First-principles data

Calculations on an In atom (bonded to 4 O; to 5 O without the defect; 3.44 Å from the defect) at interstitial H (charge +1; as a hydroxyl; nearest metals Zn at 2.2 Å, Ga at 2.5 Å, Ga at 2.8 Å, Zn at 2.8 Å and In at 3.0 Å) in amorphous mixed oxide of indium, gallium and zinc in the atomic proportions 3:1:2 with LAK on r2SCAN geometries (remark: such values missed their lab check, which had only other elements; a learned potential made the glass) yield a ¹¹⁵In nuclear quadrupole coupling constant (C_Q) of 105 MHz.
Calculations on the reaction [C2F3O2]* + MoO2Cl2 → Cl* + [C2F3O2]MoO2Cl* at a full inhibitor layer of CF3COOH (bound by CF3COOH + OH* → C2O2F3* + H2O; 3.6 per nm²), less one molecule per cell, on amorphous Al2O3 surface with an OH density of 7.2 nm⁻² (1.11 nm² supercell) with optB88-vdW//r2SCAN+rVV10 (remark: not checked against measurements; one patch of a glass that a learned potential made; the slab has a lower form) yield an energy of the transition state with respect to the separated reactants of 0.46 eV and a surface reaction barrier starting from the adsorbed state of 1.62 eV.
Calculations on an isolated slab with 6 metal-atom layers built from bulk P42/nmc ZrO2 in the (001) orientation (indexed in a 3.6 × 3.6 × 5.2 Å basis, double-sided NH3 adsorption, 2 per side per 26 Å² cell) with PBEsol on r2SCAN+rVV10 geometries (remark: not checked against measurements; it may have no barrier to the lower form; only metastable) yield a surface energy (mean of both faces, relative to the crystal and free NH3 at 0 K) of 0.35 J/m^2, an energy measured from the monoclinic (P21/c) bulk and a reservoir of free NH3 at 0 K of 173.3 meV per cation and an average adsorption energy E_ads per NH3 molecule, referenced to the clean slab (negative if favourable) of -0.808 eV.
Calculations on the reaction O-[C3H9Si]* + HfCp(OMe)3 → O-Hf(C5H5)(OMe)2* + [C3H9Si]OMe (HfCp(OMe)3 = (cyclopentadienyl)trimethoxohafnium) at a full inhibitor layer of (dimethylamino)trimethylsilane (bound by SiMe3(NMe2) + H* → SiC3H9* + C2H7N; 2.8 per nm²) on amorphous SiO2 with 4.1 OH per nm² (1.45 nm² cell, gas at 10 Pa) with transition-state theory on HSE06-D3(BJ)//r2SCAN+rVV10 (remark: not checked against measurements; one patch of a glass that a learned potential made; the slab has a lower form; with estimated vibrations) yield a log10 of the rate constant from the adsorbed state in s⁻¹ at 250 °C of -9.5.